First-principles data

gallia (Ga2O3) [R-3] by revPBE -> calculated band gap 2.86 eV [measured: Ga2O3 (β, monoclinic): band gap = 4.6 eV (direct, approximate)]
ordered Hf0.75Zr0.25O2 [Amm2], F_O defect (site 2 of 6), substituted fraction x = 1/16 by LDA -> net spin moment of the cell 0.964 μB, largest spin moment on one atom 0.230 μB
ordered Ge1.5Si1.5N4 [Pm] by PBE (remark: doubtful: it includes the strain energy of another functional's geometry) -> energy of formation -0.47 eV per atom
VBr3 [R-3], sheet, 2 layers by r2SCAN -> largest spin moment on one atom 1.845 μB
InGaN2 [R-3m] by PBE -> volume 11.4 Å³ per atom
Na4O12IBr3 [R3] by MACE-MPA-0 (machine-learned potential) -> energy of formation -0.87 eV per atom
Nb3NiZn [I4mm] by PBE -> energy of formation -0.08 eV per atom
CoNiCu [Imm2], (010) surface, 8.8-Å-thick slab by PBEsol -> mean distance to the nearest neighbour 2.414 Å, distance between the film's outermost nuclei 7.118 Å, shortest distance between two atoms 2.392 Å
Fe, (110) film, about 11 Å thick by PBE (remark: doubtful) -> density of states within about 0.2 eV of the Fermi level 1.793 states/eV per atom
InAlSeTe, sheet by revPBE+D3 -> calculated band gap 0.68 eV
MoVS2Te2 [P3m1], neutral V-on-Mo antisite, 24-atom cell by PBE+D3(BJ) -> density of states within about 0.4 eV of the Fermi level 0.494 states/eV per atom, spin polarisation near the Fermi level -19.03 %, net spin moment of the cell 3.451 μB, largest spin moment on one atom 0.648 μB
BiSbTe3 [R3m], 2D sheet, layer count 1 by PBE+D3(BJ) -> hole mass (harmonic mean over directions) 0.365 m_e
m-hafnium dioxide, (001) surface, 7.8-Å-thick slab by TPSS -> ionization potential 7.19 eV
AlIn2GaSe4 [I222] by LDA (remark: doubtful: it includes the strain energy of another functional's geometry) -> energy of mixing from In3GaSe4 and Al3GaSe4 in the I-42m structure 76.82 meV/atom
Ge3N4, (0001) film, about 8 Å thick, with P for the outermost N by PBE -> mean distance to the nearest neighbour 1.840 Å, height between the outermost atoms 8.661 Å, distance from a replaced site to the nearest atom of the rest of the film 2.362 Å
ordered W0.5Mo0.5Te2 [Pmmn] by rev-vdW-DF2 -> energy of formation -0.16 eV per atom